DFT results

Q: What does HSE06 hybrid DFT give for NaSbO2 in C2/c?
A: The computed min. direct gap is 2.565 eV.

Q: What does GGA-PBEsol give for ordered In0.2Ga0.8P in No. 44 (remark: without LO-TO splitting)?
A: The highest Γ-point phonon frequency is 377 1/cm.

Q: What does SevenNet-l3i5 (machine-learned potential) give for CaLaTi2O6 in R32 (remark: without LO-TO splitting)?
A: The highest Γ-point phonon frequency is 628 1/cm.

Task: estimate the GGA-PBEsol result for ordered Cs1.5Rb0.5S in No. 115 (at 1.5 GPa).
Answer: ε_s 6.5

Task: estimate the r2SCAN meta-GGA result for Ca4As2BrI in No. 166.
Answer: average volume per atom 29.7 Å^3/atom

Task: estimate the rigid-ion Morse (force field) result for Sc2TiO5 in No. 36 (remark: without LO-TO splitting).
Answer: highest Γ-point phonon frequency 959 1/cm

Q: What does mBJ give for Sr2Sc2O5 in No. 12 (at 10 GPa)?
A: The computed min. direct gap is 4.948 eV.

Task: estimate the HISS result for MnIrCoPb in No. 216 (at 12 GPa).
Answer: lowest optical-branch frequency at the BZ center (negative for an imaginary mode) 161.3 1/cm